DFT results

Formula  System  Theory  Remark  C_Q (e²qQ/h) of ¹⁷O [MHz]  η_Q
a-InGaZnO4  O atom (neighbours Zn at 2.03 Å (which has 5 O), In at 2.04 Å (4 O), Zn at 2.04 Å (4 O), Zn at 2.15 Å (4 O); 2.38 Å from the defect) at an O vacancy holding one H (charge +1; as H on metal; the missing O was bonded to 1 In, 1 Ga and 1 Zn; nearest metals Ga at 1.8 Å, Zn at 2.1 Å, In at 2.4 Å, Zn at 3.0 Å and Ga at 3.5 Å)  r²SCAN  such values missed their lab check; a learned potential made the glass; includes a lasting rearrangement of the glass  -3.80  0.51